FrLuS2 (11-20) (space group #166), 4.0 Å thick film; sX-LDA (remark: doubtful: it includes the strain energy of another functional's geometry); surface energy γ: 0.46 J m-2
Fe2Te (space group P-3m1); rVV10; min. optical phonon freq. at Γ (imag. as negative): 74.55 cm⁻¹
Ti3Ir2NiGa3 (10-10) (space group #189), 6.1 Å thick film; DFT-r2SCAN; electronic DOS in a window of about ±0.2 eV centered on the Fermi energy: 0.999 states/eV per atom
B-niobium pentoxide (space group #15), Zr_Nb, 1 out of 8; DFT-PBEsol; ΔE_sub: 0.54 eV
AgZnPO4 (space group I-4), (100) surface, 12.8 Å film; HSEsol; electron affinity (EA): 4.36 eV
In6AlPSb6 (space group #1), Pb_In (site 3 of 3), 1 out of 12; DFT-HSE06; calculated width of the largest electronic gap close to E_F: 0.238 eV; calculated ε(lowest unoccupied) − ε(highest occupied): 0.000 eV
VPd (space group P4/nmm), (001) surface, 5.9 Å film; DFT-r2SCAN (remark: doubtful); electronic DOS in a window of about ±0.2 eV centered on the Fermi energy: 1.359 states/eV per atom
Rh6CoCuGa8 (space group #139); MACE-MPA-0 (machine-learned potential); atomic volume: 13.7 Å³/atom
Na2TlBiI6 (space group #146), V_I (q = 0) (site 1 of 2), calculated in a cell of 30 atoms; MVS; total spin magnetic moment of the cell: 1.017 μ_B; largest atomic spin magnetic moment: 0.459 μ_B
SnSi3C2Ge2 (110) (space group #42), 4.9 Å thick film; DFT (LDA); VBM depth below vacuum: 4.84 eV
ScCoTiSi2 (010) (space group #12), 3.9 Å thick film; DFT-HSE06 (remark: doubtful: it includes the strain energy of another functional's geometry); surface energy γ: 2.27 J m-2
Ti2Au (space group I4/mmm); DFT-PBEsol; min. optical phonon freq. at Γ (imag. as negative): 125.1 cm⁻¹
V2CoNiSi2 (space group R-3m), (11-20) surface, 3.8 Å film; DFT-r2SCAN (remark: doubtful); mean NN distance: 2.277 angstrom; z_max − z_min of the slab's atomic positions: 2.253 angstrom; shortest nearest-neighbor distance: 2.254 angstrom
Mg6SiGe3 (space group #38); PET-OMAD-S (machine-learned potential); atomic volume: 19.6 Å³/atom
Hf3ZrO (space group #221); DFT-HSE06; ν_VRH: 0.247
Hf2Ta2C3N (space group #47), N_C (q = 0) (next to 2 Hf and 4 Ta), calculated in a cell of 32 atoms; r2SCAN+SOC; electronic DOS in a window of about ±0.4 eV centered on the Fermi energy: 0.241 states/eV per atom